Crystal; Space group; Method; Remark; Result
InAl₂P₃; Imm2, No. 44; PBEsol; -; computed band gap 1.42 eV
Ti2SiC; P4/mmm; HSE06; doubtful: the cell and its end members may not have kept one structure; mixing energy relative to TiC and TiSi in the Fm3̄m structure 464.6 meV atom⁻¹
Sn3Se4; Pbam; optB88-vdW; doubtful: it includes the strain energy of another functional's geometry; formation energy from the elements -0.38 eV atom⁻¹
Ta₂VN₃; P6̄2c, No. 190; WC; doubtful: it includes the strain energy of another functional's geometry; formation energy from the elements -1.49 eV atom⁻¹